Task: estimate the ωB97M-V/C-PCM//B3LYP-D4 result for the reaction of HF2⁻ with Ge(GeH3)F2-H (a germanium cluster model) in water that breaks the Ge–H bond (1 M etchant, 3 more waters treated explicitly, associative channel) (remark: this method missed its lab check; the change with temperature is unreliable; ωB97M-V's barriers for Ge and SiGe are far above those from measured etch rates).
Answer: log₁₀(k_TST/s⁻¹) per bond (80 °C, [etchant] = 1 M) -3.5

Task: estimate the PBE0-D3(BJ)/SMD//B3LYP-D4 result for the Si–O bond-breaking reaction of the SiO2 model cluster SiF3-OSi(OH)3 with HO2⁻ (O–O bond retained) in water (1 M etchant, 3 more waters treated explicitly, associative channel) (remark: this method missed its lab check; the change with temperature is unreliable).
Answer: log₁₀(k_TST/s⁻¹) per bond (80 °C, [etchant] = 1 M) 3.7

Task: estimate the PBE0-D3(BJ)/SMD//B3LYP-D4 result for the cleavage of the Si–O bond by HF in water for the Si(OH)3-OSiF3 cluster model of SiO2 (1 M etchant, 3 more waters treated explicitly, associative channel) (remark: this method missed its lab check; the change with temperature is unreliable).
Answer: log₁₀(k_TST/s⁻¹) per bond (80 °C, [etchant] = 1 M) 4.7

Task: estimate the LC-ωPBE-D3(BJ)/SMD//B3LYP-D4 result for the aqueous cleavage of the Sn-O bond of Sn(OH)3-OSn(OH)3 (a cluster model of SnO2) by F⁻ (6 further explicit waters, etchant at 1 mol/L, a path on which the metal first binds the new group) (remark: this method missed its lab check; the change with temperature is unreliable; rough, as its top isn't a saddle; a lower path may exist; the metal has fewer neighbors than in many solids, so may react far more easily than its film; the metal may hold too few waters; ωB97M-V's barriers on metals are below measured ones; forms with a further bridge, which can be much lower, were left out).
Answer: log₁₀(k_TST/s⁻¹) per bond (80 °C, [etchant] = 1 M) 1.1

Q: What does ωB97M-V/C-PCM//B3LYP-D4 give for the aqueous-phase reaction SiH2(OH)-Si(GeH3)3 + F⁻ (Si–Si cleavage, SiGe cluster model) (1 M etchant, 3 more waters treated explicitly, associative channel) (remark: this method missed its lab check; the change with temperature is unreliable)?
A: The log₁₀(k_TST/s⁻¹) per bond (80 °C, [etchant] = 1 M) is 5.7.

Q: What does ωB97M-V/C-PCM//B3LYP-D4 give for the aqueous cleavage of the Ge-H bond of GeH(GeH3)2-H (a cluster model of germanium) by water (helped by ethylenediamine) (1 M etchant, 3 more waters treated explicitly, associative channel) (remark: this method missed its lab check; the change with temperature is unreliable; rough, as its top isn't a saddle; ωB97M-V's barriers for Ge and SiGe are far above those from measured etch rates)?
A: The log₁₀(k_TST/s⁻¹) per bond (80 °C, [etchant] = 1 M) is -12.6.

Task: estimate the LC-ωPBE-D3(BJ)/SMD//B3LYP-D4 result for the wet-etch step in which aqueous OH⁻ breaks the Si-O bond of the SiO2 cluster model SiF3-OSiF3 (1 M etchant, 3 more waters treated explicitly, associative channel) (remark: this method missed its lab check; the change with temperature is unreliable).
Answer: log₁₀(k_TST/s⁻¹) per bond (80 °C, [etchant] = 1 M) 4.6

Q: What does ωB97M-V/C-PCM//B3LYP-D4 give for the aqueous cleavage of the Si-O bond of Si(OH)3-OH by OH⁻ (1 M etchant, 3 more waters treated explicitly, associative channel) (remark: this method missed its lab check; the change with temperature is unreliable)?
A: The log₁₀(k_TST/s⁻¹) per bond (80 °C, [etchant] = 1 M) is 5.6.